{"compound": "Si(100)-(2×1):Br with Br–Si–Si–Br dimers", "system": "surface Br atom (bonded to Mo of the adsorbate; 2.5 Å above the adsorbate-free surface's top heavy atom) beside reacted MoO2Cl2 (turned into BrCl2MoO2 (with Br from the slab, on Si)), surface concentration Γ = 0.85 nm⁻²", "method": "r2SCAN on r2SCAN+rVV10 geometries", "remark": "other products may be lower; less sure, as electrons probably drifted into a level that the hole pulls down", "Bader charge of Br with the core hole (hole charge included) [e]": 0.16}
{"compound": "hydroxylated m-ZrO2(-111) slab with 4.5 bridge-bonded OH per nm² of surface", "system": "Br atom (bonded to Hf, and to Zr of the surface; accepting an H bond from O; one of 2 alike) of intact adsorbed HfBr4, surface concentration Γ = 0.75 nm⁻²", "method": "r2SCAN on r2SCAN+rVV10 geometries", "remark": "a bond of the surface opens", "Bader effective charge of bromine in the ground state [e]": -0.63, "Bader charge of Br with the core hole (hole charge included) [e]": 0.06, "number of electrons gained by the adsorbate on core-hole formation from Bader analysis, which overestimates the charge transfer": 0.18, "range of initial-state Br 3d5/2 core-level shifts among like atoms (max − min) [eV]": 0.09}
{"compound": "hydroxyl-covered anatase TiO2(001) with a terminal OH density of 4.7 × 10¹⁴ cm⁻²", "system": "Br atom (in Br3Ti; bonded to Ti; accepting an H bond from O) of the adsorbed product of the step O-H* + TiBr4 → O-TiBr3* + HBr, surface concentration Γ = 0.78 nm⁻²", "method": "r2SCAN on r2SCAN+rVV10 geometries", "remark": "the real surface's full reconstruction is left out; the product may have lower forms", "Bader effective charge of bromine in the ground state [e]": -0.48, "Bader charge of Br with the core hole (hole charge included) [e]": 0.14, "number of electrons gained by the adsorbate on core-hole formation from Bader analysis, which overestimates the charge transfer": 0.21}
{"compound": "bare Cu(111)", "system": "Br atom (bonded to 3 Cu of the surface; one of 3 alike) of reacted SbBr3 (split into Sb (on Cu) and 3 × Br (on Cu)), coverage 1.14 per nm²", "method": "r2SCAN on r2SCAN+rVV10 geometries", "remark": "other products may be lower", "Bader effective charge of bromine in the ground state [e]": -0.44, "Bader charge of Br with the core hole (hole charge included) [e]": 0.03, "number of electrons gained by the adsorbate on core-hole formation from Bader analysis, which overestimates the charge transfer": 0.66}
{"compound": "clean Ir(111)", "system": "Br atom (bonded to Si) of intact adsorbed SiBr4, surface concentration Γ = 0.98 nm⁻²", "method": "r2SCAN on r2SCAN+rVV10 geometries", "remark": "at best metastable, as a reacted form is lower", "Bader effective charge of bromine in the ground state [e]": -0.61}
{"compound": "am-InGaZnO4 with a surface OH concentration of 6.9 per nm²", "system": "Br atom (in Br2HOSn; bonded to Sn; one of 2 alike) of the adsorbed product of the step O-SnBr3* + H2O → O-SnBr2(OH)* + HBr (earlier: SnBr4 binds at O-H and loses Br as HBr), surface concentration Γ = 0.86 nm⁻²", "method": "r2SCAN on r2SCAN+rVV10 geometries", "remark": "one small patch, and a learned potential made the glass; the surface is metastable, as it has a lower form; the product may have lower forms", "Bader effective charge of bromine in the ground state [e]": -0.53, "Bader charge of Br with the core hole (hole charge included) [e]": 0.15, "number of electrons gained by the adsorbate on core-hole formation from Bader analysis, which overestimates the charge transfer": 0.22, "range of initial-state Br 3d5/2 core-level shifts among like atoms (max − min) [eV]": 0.07}